With r2SCAN, we obtain for Sn6STe5 (space group P-3m1) (-3% biaxial strain in the (10-10) plane) a c-axis lattice parameter of 21.07 angstrom, a ρ_calc of 6.386 g/cm³, an avg. NN distance rNN of 3.069 angstrom, a shortest Te–neighbor distance in the first coordination shell of 3.123 angstrom, a longest Te bond length in the first coordination shell of 3.192 angstrom and a strain perpendicular to the (10-10) plane of 3.028 %. With r2SCAN+D3(BJ), we obtain for TeS2 (space group C2, no. 5) ((100)-plane biaxial strain: +1.2%) a c-axis lattice parameter of 4.962 angstrom, a ρ_calc of 3.899 g/cm³, an avg. NN distance rNN of 2.203 angstrom, a shortest S–neighbor distance in the first coordination shell of 2.072 angstrom, a longest S bond length in the first coordination shell of 2.072 angstrom and a strain perpendicular to the (100) plane of -1.820 %. With r2SCAN, we obtain for SrPdP (space group I41md, no. 109) (uniaxial strain ε = -0.5% along [100]) a c-axis lattice parameter of 14.45 angstrom, a ρ_calc of 5.756 g/cm³, an avg. NN distance rNN of 2.676 angstrom, a shortest Sr–neighbor distance in the first coordination shell of 3.191 angstrom, a longest Sr bond length in the first coordination shell of 3.236 angstrom and an average strain perpendicular to the loading direction of 0.137 %. With r2SCAN, we obtain for ordered Rb2Se0.5Te0.5 (space group R-3m, no. 166) ((11-20)-plane biaxial strain: -3.6%) a c-axis lattice parameter of 27.72 angstrom, a ρ_calc of 3.307 g/cm³, an avg. NN distance rNN of 3.435 angstrom, a shortest Se–neighbor distance in the first coordination shell of 3.383 angstrom, a longest Se bond length in the first coordination shell of 3.578 angstrom and a strain perpendicular to the (11-20) plane of 3.527 %.